[BLYP] Al₂LuNi(001) slab [Cmcm, no. 63], 13.5 Å film: electronic DOS in a window of about ±0.2 eV centered on the Fermi energy = 0.575 states/eV per atom
[TM] Zr8NO2, (10-10) film, about 12 Å thick (on the ordered crystal's own axes): electronic DOS in a window of about ±0.2 eV centered on the Fermi energy = 0.930 states/eV per atom
[mBEEF] AsIrSb, film, in (001) orientation,, about 9 Å thick (on the ordered crystal's own axes), with P for the outermost As: electronic DOS in a window of about ±0.2 eV centered on the Fermi energy = 0.415 states/eV per atom
[HSE] ordered InAs₀.₂₅Sb₀.₇₅ [C2/m, no. 12]: electronic DOS in a window of about ±0.2 eV centered on the Fermi energy = 0.513 states/eV per atom
[LDA] Cu₂Si₂U(100) slab [I4/mmm, no. 139], 7.8 Å film: electronic DOS in a window of about ±0.2 eV centered on the Fermi energy = 1.798 states/eV per atom, spin polarization around the Fermi energy = 65.94 %
[HISS] Bi₂GeRh₃(100) slab [Cmc2₁, no. 36], 17.4 Å film: electronic DOS in a window of about ±0.2 eV centered on the Fermi energy = 0.437 states/eV per atom
[GGA-PBEsol] CuIrO₄(110) slab [I4₁md, no. 109], 8.8 Å film: electronic DOS in a window of about ±0.2 eV centered on the Fermi energy = 0.739 states/eV per atom
[HSE] GaSc₅Te₄ [I4/m, no. 87]: electronic DOS in a window of about ±0.2 eV centered on the Fermi energy = 0.386 states/eV per atom
[GGA-PBEsol] Ga₈Sn(110) slab [I4/mmm, no. 139], 18.4 Å film (remark: doubtful): electronic DOS in a window of about ±0.2 eV centered on the Fermi energy = 0.423 states/eV per atom
[HSE03+SOC] GaRh₂Ta(110) slab [P4/mmm, no. 123], 8.1 Å film: electronic DOS in a window of about ±0.2 eV centered on the Fermi energy = 0.602 states/eV per atom
[HSE] InSe₂V(112̄0) slab [P6̄m2, no. 187], 6.6 Å film: electronic DOS in a window of about ±0.2 eV centered on the Fermi energy = 0.239 states/eV per atom
[HSE] Ni3Fe [P63/mmc], (0001) surface, 8.0 Å film (remark: doubtful: the run may have ended in a false, metastable or unconverged electronic or spin state): electronic DOS in a window of about ±0.2 eV centered on the Fermi energy = 0.204 states/eV per atom, spin polarization around the Fermi energy = 39.93 %
[HISS] La3RuSn [P21/m], (010) surface, 7.2 Å film: electronic DOS in a window of about ±0.2 eV centered on the Fermi energy = 0.550 states/eV per atom
[optB88-vdW] BaInRh₂(101̄0) slab [R3̄m, no. 166], 8.0 Å film: electronic DOS in a window of about ±0.2 eV centered on the Fermi energy = 0.802 states/eV per atom
[rev-vdW-DF2] Mg2PdAl [P63/mmc], (0001) surface, 8.6 Å film: electronic DOS in a window of about ±0.2 eV centered on the Fermi energy = 0.320 states/eV per atom
[r²SCAN] Fe₂MnNi₂Pd, film, in (110) orientation,, about 7 Å thick (on the ordered crystal's own axes): electronic DOS in a window of about ±0.2 eV centered on the Fermi energy = 0.624 states/eV per atom, spin polarization around the Fermi energy = -50.55 %, max. atomic spin moment ms = 4.144 μ_B
[vdW-DF2] IrO₅Ti₂(100) slab [C2/m, no. 12], 9.6 Å film: electronic DOS in a window of about ±0.2 eV centered on the Fermi energy = 0.286 states/eV per atom, spin polarization around the Fermi energy = 5.80 %, max. atomic spin moment ms = 0.085 μ_B
[r²SCAN+rVV10] Mo₃NiRu₂(112̄0) slab [P6̄m2, no. 187], 4.1 Å film (remark: doubtful): electronic DOS in a window of about ±0.2 eV centered on the Fermi energy = 1.062 states/eV per atom
[BLYP] AgBaSi(100) slab [Immm, no. 71], 4.5 Å film (remark: doubtful): electronic DOS in a window of about ±0.2 eV centered on the Fermi energy = 0.563 states/eV per atom
[HSE12s+SOC] rhenium(VI) oxide(101̄0) slab [P6/mmm, no. 191], 12.3 Å film: electronic DOS in a window of about ±0.2 eV centered on the Fermi energy = 0.161 states/eV per atom
[HSE] BaCuSn(110) slab [C2/m, no. 12], 16.6 Å film: electronic DOS in a window of about ±0.2 eV centered on the Fermi energy = 0.300 states/eV per atom
[r²SCAN] La₂PdPt(112̄0) slab [R3̄m, no. 166], 4.2 Å film: electronic DOS in a window of about ±0.2 eV centered on the Fermi energy = 0.955 states/eV per atom
[r²SCAN+SOC] Ca₃CuPd(010) slab [P2₁/m, no. 11], 4.2 Å film: electronic DOS in a window of about ±0.2 eV centered on the Fermi energy = 0.627 states/eV per atom
[r²SCAN+SOC] Y5RuIr4 [P4/mmm], (110) surface, 7.2 Å film (remark: doubtful): electronic DOS in a window of about ±0.2 eV centered on the Fermi energy = 0.637 states/eV per atom
[BEEF-vdW] GaMn₂Mo(110) slab [Fm3̄m, no. 225], 6.2 Å film (remark: doubtful): electronic DOS in a window of about ±0.2 eV centered on the Fermi energy = 1.056 states/eV per atom, spin polarization around the Fermi energy = -17.74 %, max. atomic spin moment ms = 3.384 μ_B
[GGA-PBEsol] dicobalt carbide(110) slab [Pnnm, no. 58], 9.1 Å film: electronic DOS in a window of about ±0.2 eV centered on the Fermi energy = 1.133 states/eV per atom, spin polarization around the Fermi energy = -42.34 %, max. atomic spin moment ms = 1.027 μ_B
[rev-vdW-DF2] ordered Mg₀.₈Zn₀.₂In(001) slab [P1̄, no. 2], 13.5 Å film (remark: doubtful): electronic DOS in a window of about ±0.2 eV centered on the Fermi energy = 0.419 states/eV per atom
[LDA] Ag₂CaGaS₄(100) slab [I4̄2m, no. 121], 13.6 Å film: electronic DOS in a window of about ±0.2 eV centered on the Fermi energy = 0.391 states/eV per atom
[rVV10] MoPd₂(0001) slab [R3̄m, no. 166], 20.2 Å film: electronic DOS in a window of about ±0.2 eV centered on the Fermi energy = 1.130 states/eV per atom
[r²SCAN+SOC] Mo₂V(001) slab [Cmcm, no. 63], 13.0 Å film: electronic DOS in a window of about ±0.2 eV centered on the Fermi energy = 0.755 states/eV per atom
[HSE] ScCuB [Cmcm]: electronic DOS in a window of about ±0.2 eV centered on the Fermi energy = 0.241 states/eV per atom
[GGA-PBEsol] TiTaPtAl3 [Amm2], (110) surface, 8.2 Å film: electronic DOS in a window of about ±0.2 eV centered on the Fermi energy = 0.682 states/eV per atom